Computed values

Calculations on VO3 (threefold site) adjacent to Mg in HfO2 with Δμ(O) = −4.5 eV with VASP (PBEsol, Makov-Payne) (remark: Fermi level 2 eV below the conduction edge) yield a formation energy of 2.07 eV.